a-InGaO (In:Ga = 1:2), O atom (bonded to 1 In and 2 Ga; 2.88 Å from the defect) at an O vacancy holding one H (charge -1; as H on metal; the missing O was bonded to 3 Ga; nearest metals Ga at 1.9 Å, Ga at 2.1 Å, Ga at 2.4 Å, Ga at 2.7 Å and Ga at 3.4 Å) | DFT-r2SCAN (remark: such values missed their lab check; a learned potential made the glass; it may ionize in a larger cell; metals trap two of the electrons, and in HSE06 such forms are almost never as stable as charge +1) | quadrupole coupling C_Q of ¹⁷O: 3.80 MHz | field-gradient asymmetry η: 0.53
amorphous In-Ga-Zn oxide (In:Ga:Zn = 10:1:1), O atom (bonded to 3 In at 2.02 to 2.18 Å), defect-free, quenched sample 5 | DFT-r2SCAN (remark: such values missed their lab check; a learned potential made the glass) | quadrupole coupling C_Q of ¹⁷O: 2.33 MHz | field-gradient asymmetry η: 0.78
a-GaZnO (Ga:Zn = 5:1), O atom (bonded to 2 Ga and 1 Zn; 2.89 Å from the defect) at interstitial H (charge -1; as H on metal; nearest metals Ga at 1.7 Å, Zn at 1.7 Å, Ga at 3.0 Å, Ga at 3.1 Å and Ga at 3.2 Å) | DFT-r2SCAN (remark: such values missed their lab check; a learned potential made the glass; usually not the lowest form at this charge; includes a lasting rearrangement of the glass) | quadrupole coupling C_Q of ¹⁷O: 5.05 MHz | field-gradient asymmetry η: 0.47
amorphous InGaZnO_x (In/Ga/Zn molar ratio 1/3/6), O atom (bonded to 1 Ga and 3 Zn; 3.66 Å from the defect) at an O vacancy (charge 0; the missing O was bonded to 1 In, 1 Ga and 2 Zn; nearest metals In at 1.6 Å, Ga at 1.9 Å, Zn at 2.1 Å, Zn at 2.1 Å and Zn at 3.5 Å) | DFT-r2SCAN (remark: such values missed their lab check; a learned potential made the glass) | quadrupole coupling C_Q of ¹⁷O: 2.59 MHz | field-gradient asymmetry η: 0.24
amorphous InGaZnO_x (In/Ga/Zn molar ratio 5/1/6), O atom (bonded to 3 In and 1 Zn; 3.87 Å from the defect) at interstitial H (charge +1; as a hydroxyl; nearest metals Zn at 2.4 Å, In at 2.5 Å, In at 2.6 Å, In at 2.7 Å and In at 3.0 Å) | LAK on r2SCAN geometries (remark: such values missed their lab check; a learned potential made the glass; the structure isn't a minimum in HSE06) | quadrupole coupling C_Q of ¹⁷O: 2.91 MHz
amorphous InGaZnO_x (In/Ga/Zn molar ratio 3/1/1), O atom (bonded to 1 In, 1 Ga and 1 Zn; 2.87 Å from the defect) at an O vacancy holding one H (charge +1; as H on metal; the missing O was bonded to 3 In; nearest metals In at 2.0 Å, In at 2.1 Å, In at 2.3 Å, Zn at 2.8 Å and Ga at 3.3 Å) | HSE06 on r2SCAN geometries (remark: such values missed their lab check; a learned potential made the glass; includes a lasting rearrangement of the glass; the sign means little, as η is near 1) | quadrupole coupling C_Q of ¹⁷O: -5.19 MHz
a-InGaO (In:Ga = 1:1), O atom (neighbours Ga at 1.82 Å (which has 4 O), Ga at 1.89 Å (4 O), In at 2.18 Å (6 O); 3.84 Å from the defect) at an O vacancy holding one H (charge +1; as H on metal; the missing O was bonded to 1 In and 2 Ga; nearest metals Ga at 1.6 Å, In at 2.2 Å, Ga at 2.8 Å, In at 3.4 Å and Ga at 3.6 Å) | DFT-r2SCAN (remark: such values missed their lab check; a learned potential made the glass; includes a lasting rearrangement of the glass) | quadrupole coupling C_Q of ¹⁷O: 3.71 MHz | field-gradient asymmetry η: 0.58
a-GaZnO (Ga:Zn = 1:2), O atom (bonded to 1 Ga and 3 Zn at 1.88 to 2.05 Å), no defects, quench #4 | DFT-r2SCAN (remark: such values missed their lab check; a learned potential made the glass) | quadrupole coupling C_Q of ¹⁷O: 1.78 MHz | field-gradient asymmetry η: 0.09
a-InGaO (In:Ga = 3:1), O atom (bonded to 2 In and 1 Ga at 1.90 to 2.07 Å), no defects, quench #8 | HSE06 on r2SCAN geometries (remark: such values missed their lab check; a learned potential made the glass) | quadrupole coupling C_Q of ¹⁷O: 4.62 MHz
amorphous In-Ga oxide (In:Ga = 1:5), O atom (bonded to 1 In and 2 Ga at 1.84 to 2.19 Å), defect-free, quenched sample 5 | DFT-r2SCAN (remark: such values missed their lab check; a learned potential made the glass; the sign means little, as η is near 1) | quadrupole coupling C_Q of ¹⁷O: -5.66 MHz | field-gradient asymmetry η: 0.92
amorphous InGaZnO_x (In/Ga/Zn molar ratio 1/3/2), O atom (bonded to 1 In and 2 Ga; 3.69 Å from the defect) at an O vacancy holding one H (charge +1; as H on metal; the missing O was bonded to 2 Ga and 1 Zn; nearest metals Ga at 1.8 Å, Zn at 2.0 Å, Ga at 2.8 Å, Zn at 3.3 Å and Ga at 3.5 Å) | LAK on r2SCAN geometries (remark: such values missed their lab check; a learned potential made the glass; includes a lasting rearrangement of the glass) | quadrupole coupling C_Q of ¹⁷O: 4.91 MHz
amorphous InGaZnO4 cooled from the melt at 3 K/ps, O atom (bonded to 1 In and 3 Zn at 1.97 to 2.08 Å), no defects, quench #6 | DFT-r2SCAN (remark: such values missed their lab check; a learned potential made the glass) | quadrupole coupling C_Q of ¹⁷O: -2.58 MHz | field-gradient asymmetry η: 0.63
amorphous InGaZnO_x (In/Ga/Zn molar ratio 2/1/3), O atom (bonded to 2 In and 2 Zn at 1.98 to 2.21 Å), no defects, quench #6 | DFT-r2SCAN (remark: such values missed their lab check; a learned potential made the glass) | quadrupole coupling C_Q of ¹⁷O: 1.20 MHz | field-gradient asymmetry η: 0.59
amorphous InGaZnO_x (In/Ga/Zn molar ratio 1/1/4), O atom (bonded to 4 Zn; 3.44 Å from the defect) at an O vacancy (charge 0; the missing O was bonded to 4 Zn; nearest metals Zn at 1.6 Å, Zn at 1.9 Å, Zn at 1.9 Å, Zn at 3.0 Å and In at 3.6 Å) | DFT-r2SCAN (remark: such values missed their lab check; a learned potential made the glass) | quadrupole coupling C_Q of ¹⁷O: 2.23 MHz | field-gradient asymmetry η: 0.50
amorphous InGaZnO_x (In/Ga/Zn molar ratio 4/1/1), O atom (bonded to 2 In and 1 Ga at 1.84 to 2.17 Å) (the lower in coupling of 2 such), no defects, quench #6 | HSE06 on r2SCAN geometries (remark: such values missed their lab check; a learned potential made the glass) | quadrupole coupling C_Q of ¹⁷O: 5.02 MHz
amorphous In-Ga-Zn oxide (In:Ga:Zn = 1:4:1), O atom (bonded to 1 In, 1 Ga and 1 Zn; 2.78 Å from the defect) at interstitial H (charge -1; as H on metal; nearest metals Ga at 1.6 Å, Zn at 2.4 Å, Ga at 2.8 Å, Zn at 2.9 Å and Ga at 3.0 Å) | LAK on r2SCAN geometries (remark: such values missed their lab check; a learned potential made the glass; usually not the lowest form at this charge) | quadrupole coupling C_Q of ¹⁷O: 4.92 MHz